Ga<sub>2</sub>CoHf [Cmcm, orthorhombic] (+2% biaxial strain in the (100) plane, other dimensions held) was studied in r2SCAN (remark: doubtful), where its strain energy equals 11.91 meV per atom.
Within PBEsol, Sr2CdH6 [P-3m1] is found to have a directionally averaged hole effective mass (harmonic mean) of 0.353 m0, an arithmetic mean of the Voigt and Reuss shear moduli of 35.92 GPa, a VRH Young's modulus of 87.30 GPa, a C<sub>11</sub> of 96.35 GPa and a C<sub>12</sub> of 28.10 GPa.
Within MACE-MPA-0 (machine-learned potential), AlIn<sub>3</sub>NAs<sub>3</sub> [P3m1, trigonal] is found to have an arithmetic mean of the Voigt and Reuss shear moduli of 26.02 GPa, a VRH Young's modulus of 69.15 GPa, a C<sub>11</sub> of 104.7 GPa, a C<sub>12</sub> of 54.91 GPa, a C<sub>13</sub> of 41.91 GPa and a C<sub>33</sub> of 119.2 GPa.
Within PET-OMAD-S (machine-learned potential), NaBaHgBi [F-43m] (remark: without LO-TO splitting) is found to have a highest optical phonon frequency at Γ of 123 cm-1.
Zn<sub>6</sub>Rh<sub>3</sub>Ta<sub>2</sub>Hf [Cmm2, orthorhombic] was studied in r2SCAN, where its cell length a equals 4.260 Å, its b equals 12.84 Å, its cell parameter along the c axis equals 6.605 Å, its mass density equals 11.41 g cm⁻³ and its mean nearest-neighbour (NN) spacing equals 2.618 Å.
Within r2SCAN, Al<sub>2</sub>NiS<sub>4</sub> [C2/m, monoclinic] (remark: not the ground state; doubtful: it includes the strain energy of another functional's geometry) is found to have a ΔE<sub>f</sub> of -0.89 eV/atom.
AlTi<sub>3</sub>Te<sub>6</sub> [R-3, rhombohedral] was studied in vdW-DF-cx, where its calculated energy band gap equals 0.00 eV.
ZnLaCa [I4mm, tetragonal] was studied in SevenNet-l3i5 (machine-learned potential), where its arithmetic mean of the Voigt and Reuss shear moduli equals 10.06 GPa, its VRH Young's modulus equals 26.24 GPa, its C<sub>11</sub> equals 43.22 GPa, its C<sub>12</sub> equals 20.58 GPa, its C<sub>13</sub> equals 18.16 GPa and its C<sub>33</sub> equals 20.31 GPa.
Within WC, SnLi<sub>4</sub>S<sub>4</sub> [I-42m, tetragonal] is found to have a minimum optical phonon frequency ω<sub>min</sub> at the Γ point (imaginary modes negative) of 80.95 cm-1.
Within HISS, V3Al [P63/mmc] is found to have a volume per atom of 13.7 Å³/atom.
CoAgInSb [P2/m] was studied in SevenNet-0 (machine-learned potential), where its volume per atom equals 20.4 Å³/atom.
BiSbO<sub>4</sub> [I4<sub>1</sub>/amd, tetragonal] (on the lattice of BiVO4) was studied in PBEsol, where its directionally averaged hole effective mass (harmonic mean) equals 0.683 m0, its C<sub>11</sub> equals 294.1 GPa, its C<sub>12</sub> equals 98.99 GPa, its C<sub>13</sub> equals 145.4 GPa and its C<sub>33</sub> equals 336.1 GPa.
CeNiAl [P-62m] was studied in PBEsol (remark: doubtful: the average over energy may be far from the value at the Fermi level itself, and can even change the other way), where its electronic DOS in a window of about ±0.2 eV centered on the Fermi energy equals 1.183 states/eV per atom.
Within GAM, PbCd<sub>2</sub>SiP<sub>4</sub> [I-42m, tetragonal] is found to have a calculated energy band gap of 0.00 eV.
W4C3 [R-3m] was studied in LDA, where its electronic DOS in a window of about ±0.2 eV centered on the Fermi energy equals 0.482 states/eV per atom.
C<sub>10</sub>Br<sub>8</sub> [P2<sub>1</sub>/c, monoclinic] was studied in SevenNet-0+D3(BJ) (machine-learned potential), where its minimum optical phonon frequency ω<sub>min</sub> at the Γ point (imaginary modes negative) equals 19.42 cm-1.
Au2InSn [P4/mmm] was studied in TM (remark: doubtful), where its ⟨v<sub>F</sub>⟩ equals 9.262 10⁵ m/s.
Within vdW-DF3-opt1, NbTaS [P4mm, tetragonal] is found to have an electronic DOS in a window of about ±0.2 eV centered on the Fermi energy of 0.590 states/eV per atom.
Within GLLB-SC, a nanosheet of Sb<sub>2</sub>Se<sub>3</sub> is found to have a calculated smallest valence-to-conduction band gap at the same k-point of 1.710 eV.
GaAl5As6 [Pmm2] was studied in PET-OMAD-S (machine-learned potential), where its volume per atom equals 22.9 Å³/atom.
Within PET-MAD-S 1.6 (machine-learned potential), Na<sub>2</sub>RbP [R3m, rhombohedral] is found to have an arithmetic mean of the Voigt and Reuss shear moduli of 10.15 GPa, a VRH Young's modulus of 24.94 GPa, a C<sub>11</sub> of 46.41 GPa, a C<sub>12</sub> of 11.74 GPa, a C<sub>13</sub> of 1.20 GPa and a C<sub>33</sub> of 25.98 GPa.
W<sub>2</sub>Hf<sub>5</sub> [R-3m, rhombohedral] was studied in PET-MAD-S 1.6 (machine-learned potential), where its ΔE<sub>f</sub> equals 0.16 eV/atom.
NiPdCoFe [P2/m, monoclinic] was studied in PBEsol, where its mass density equals 9.805 g cm⁻³, its mean nearest-neighbour (NN) spacing equals 2.532 Å, its cell length a equals 4.341 Å, its b equals 2.607 Å, its cell parameter along the c axis equals 4.401 Å and its interaxial angle β in the conventional cell equals 107.9 degrees.
Within PBEsol, NaCl<sub>3</sub> [R-3m, rhombohedral] (remark: doubtful) is found to have a directionally averaged hole effective mass (harmonic mean) of 2.338 m0.